crystal & space group & case & method & remark & result & observed \\
\hline
tetragonal lead strontium titanium oxide (PbSrTi2O6) & P4/mmm, tetragonal & - & SevenNet-0 (machine-learned potential) & - & V/N 12.4 A^3/atom & - \\
CuAu-ordered In0.5Ga0.5Sb & - & - & LDA & without LO-TO splitting & ω_max(Γ) 205 1/cm & - \\
antifluorite Mg2Sn & - & - & r²SCAN & - & cell length a 6.750 Å; crystal density 3.614 g/cc; mean nearest-neighbour (NN) spacing 2.923 Å; minimum distance from Sn to its nearest neighbors 2.923 Å; largest Sn–ligand distance in the first coordination shell 2.923 Å & a = 6.75 Å (300 K), density 3.53 g/cm³ (298 K) \\
HfTiGe2 & Amm2 & +3% shear strain between [001] and [100] & PBEsol & - & mean nearest-neighbour (NN) spacing 2.632 Å; minimum distance from Ti to its nearest neighbors 2.598 Å; largest Ti–ligand distance in the first coordination shell 3.107 Å & - \\